First-principles data

compound; symmetry; case; functional; remark; result
Al1 Pt2 Sr1; R3̄m, rhombohedral; -; PET-MAD-S 1.6 (machine-learned potential); -; "elastic stiffness coefficient c44 22.83 GPa; isotropic Poisson ratio (VRH) 0.293; polycrystalline longitudinal sound velocity 3.633 km/s; transverse elastic wave velocity in the polycrystal 1.966 km/s; ΘD (elastic) 232.6 K"
HgSnSe; P3m1; -; DFT (PBEsol); without LO-TO splitting; highest Γ-point phonon frequency 133 cm^-1
Au1 Bi1 Ca2; Fm3̄m, cubic; -2.25% biaxial strain in the (001) plane; r2SCAN meta-GGA; -; V/N 26.2 Å^3/atom
SrCuIn; C2/m; on the lattice of SrAgIn; r2SCAN meta-GGA; -; bulk resistivity at room temperature 62.8 uOhm cm
Ag1 Cl7 Cs2; I4/mmm, tetragonal; +2.4% uniaxial strain along [001], other dimensions held; MACE-MPA-0 (machine-learned potential); -; "ΔE vs. the undeformed cell 2.340 meV per atom; uniaxial stress (tension positive) 0.874 GPa"
C5 N4; R3c, rhombohedral; -; r2SCAN50; -; calculated lowest direct band-gap energy E_dir 10.67 eV
ZrTiTa2Mo6; Amm2; -1.5% biaxial strain in the (001) plane; r2SCAN+SOC; -; electronic DOS in a window of about ±0.2 eV centered on the Fermi energy 0.810 states/eV per atom
Ge1 Si2 Sn3; Imm2, orthorhombic; -; DFT-LDA; -; heat of formation 0.12 eV atom⁻¹
Cd1 K4 N2; R3̄m, rhombohedral; -; r2SCAN meta-GGA; -; heat of formation 0.21 eV atom⁻¹
FeCo3; R-3m; -; SevenNet-l3i5 (machine-learned potential); -; lowest zone-center optical phonon frequency (negative if imaginary) 107.0 cm^-1
Ag2 Ga1 Ge1 Sr1; Imm2, orthorhombic; -; DFT (PBEsol); -; V/N 21.2 Å^3/atom
Pb2 Se1 Sn2 Te3; R3m, rhombohedral; -1% biaxial strain in the (0001) plane; r2SCAN meta-GGA; -; "ΔE vs. the undeformed cell 0.886 meV per atom; mean in-plane normal stress in the tension-positive convention -0.540 GPa"
paramontroseite VO2; Pnma; -; HSE12s; -; magnetic moment 0.33 Bohr magnetons per atom
Fe1 Ga1 Mn2; F4̄3m, cubic; -3% biaxial strain in the (001) plane; DFT (PBEsol); doubtful; "electronic DOS in a window of about ±0.2 eV centered on the Fermi energy 0.927 states/eV per atom; average electron speed at the Fermi level 1.388 10⁵ m/s; spin polarisation near the Fermi level 85.09 %; maximum site-projected spin moment 2.491 μB; ΔE vs. the undeformed cell 9.447 meV per atom; mean in-plane normal stress in the tension-positive convention -4.503 GPa"
ScZrCu2Ga2; P-6m2; on the lattice of YZrCu2Ga2; HSE06 hybrid DFT; -; electronic DOS in a window of about ±0.2 eV centered on the Fermi energy 0.564 states/eV per atom
Ti3N4; R-3m; -; DFT (PBEsol); -; heat of formation -1.46 eV atom⁻¹
Ca2Ga2O5; Ima2; -; r2SCAN meta-GGA; -; V/N 12.1 Å^3/atom
Cd1 Mg2 Se4 Zn1; I4̄2m, tetragonal; -; DFT (PBEsol); -; V/N 25.6 Å^3/atom
Ge2Sn5Si; Cmm2; +3% biaxial strain in the (001) plane, other dimensions held; r2SCAN meta-GGA; -; lowest zone-center optical phonon frequency (negative if imaginary) 45.47 cm^-1
Cs1 H2 I4 K1; I422, tetragonal; at 1.5 GPa; r2SCAN meta-GGA; -; V/N 34.9 Å^3/atom
As1 Nb1; I4₁md, tetragonal; +2% biaxial strain in the (110) plane, other dimensions held; DFT (PBEsol); -; "ΔE vs. the undeformed cell 17.11 meV per atom; mean in-plane normal stress in the tension-positive convention 7.759 GPa"
Ge1 Li2 Mg1 Te4; I4̄, tetragonal; -; DFT (PBEsol); without LO-TO splitting; highest Γ-point phonon frequency 341 cm^-1
Al4 La1 Nb2; I4/mmm, tetragonal; -; MACE-MPA-0 (machine-learned potential); -; "elastic stiffness coefficient c44 51.61 GPa; isotropic Poisson ratio (VRH) 0.266; polycrystalline longitudinal sound velocity 5.879 km/s; transverse elastic wave velocity in the polycrystal 3.319 km/s; ΘD (elastic) 408.8 K"
HfPt2Au; I4/mmm; +0.5% biaxial strain in the (001) plane; PET-MAD-S 1.6 (machine-learned potential); without LO-TO splitting; highest Γ-point phonon frequency 144 cm^-1